Computed values

Task: estimate the PBEsol ΔSCF on r2SCAN+rVV10 geometries result for an O atom (bonded to Ru, and to Ga of the surface; one of 2 alike) of intact adsorbed RuO4 on bare GaAs(110) (coverage 0.74 per nm²) (remark: its lab check passed, but had no case like this; partly dissociated, with a bond stretched by over 18%; a bond of the surface opens).
Answer: core-level O 1s binding energy (from the vacuum level of the adsorbate-free surface, calibrated to one measured line) 534.56 eV

Task: estimate the HSE06 ΔSCF on r2SCAN+rVV10 geometries result for an O atom (in O3; bonded to O, and to C of the surface) of reacted O3 (turned into CH3O3 (with CH3 from the slab, on Si)) on a-SiO$_2$ carrying 2.1 trimethylsilyloxy groups and 2.1 OH per square nanometre (adsorbate coverage of 0.69 per nm²) (remark: its lab check passed, but had no case like this; one small patch, and a learned potential made the glass; the surface is metastable, as it has a lower form; other products may be lower).
Answer: core-level O 1s binding energy (from the vacuum level of the adsorbate-free surface, calibrated to one measured line) 538.86 eV and core-level O 1s binding-energy shift (relative to the substrate's own line) 1.32 eV

Q: What does PBEsol ΔSCF on r2SCAN+rVV10 geometries give for a surface O atom (bonded to H and 2 Ti; 0.8 Å below the adsorbate-free surface's top heavy atom) beside intact adsorbed EtCOOH on hydroxylated (001) surface of anatase TiO$_2$ with 4.7 terminal OH groups per nm² (adsorbate coverage of 0.78 per nm²) (remark: the real surface's full reconstruction is left out)?
A: The core-level O 1s binding energy (from the vacuum level of the adsorbate-free surface, calibrated to one measured line) is 536.80 eV and the core-level O 1s binding-energy shift (relative to the substrate's own line) is 1.12 eV.

Task: estimate the HSE06 ΔSCF on r2SCAN+rVV10 geometries result for a surface O atom (bonded to 3 Hf, and to Al of the adsorbate; 3.1 Å below the adsorbate-free surface's top heavy atom) beside intact adsorbed AlMe2Cl on a-HfO$_2$ (6.7 F/nm²) (adsorbate coverage of 0.84 per nm²) (remark: its lab check passed, but had no case like this; one small patch, and a learned potential made the glass; the surface is metastable, as it has a lower form).
Answer: core-level O 1s binding energy (from the vacuum level of the adsorbate-free surface, calibrated to one measured line) 536.65 eV and core-level O 1s binding-energy shift (relative to the substrate's own line) 1.03 eV